crystal, space group, method, result
AgPbPuSe3, No. 11, r²SCAN+rVV10, ⟨q_Bader⟩(Ag) 0.18 e; ⟨q_Bader⟩(Pb) 1.03 e; ⟨q_Bader⟩(Pu) 1.70 e; ⟨q_Bader⟩(Se) -0.97 e
CaZn2, No. 194, DFT (r2SCAN), ⟨q_Bader⟩(Ca) 1.29 e; ⟨q_Bader⟩(Zn) -0.65 e
Au5GaSn, No. 123, DFT (r2SCAN), ⟨q_Bader⟩(Au) -0.31 e; ⟨q_Bader⟩(Ga) 0.81 e; ⟨q_Bader⟩(Sn) 0.76 e
CeAm5N6, No. 12, DFT (r2SCAN), ⟨q_Bader⟩(Ce) 1.87 e; ⟨q_Bader⟩(Am) 1.62 e; ⟨q_Bader⟩(N) -1.66 e